Within LAK, B2 RuAl in Pm-3m is found to have an electronic DOS in a window of about ±0.2 eV centered on the Fermi energy of 0.790 states/eV per atom and a mean carrier speed at the Fermi energy of 5.646 10⁵ m/s.

Within LDA, orthorhombic intermetallic WAl in No. 51 is found to have an electronic DOS in a window of about ±0.2 eV centered on the Fermi energy of 0.474 states/eV per atom and a mean carrier speed at the Fermi energy of 5.799 10⁵ m/s.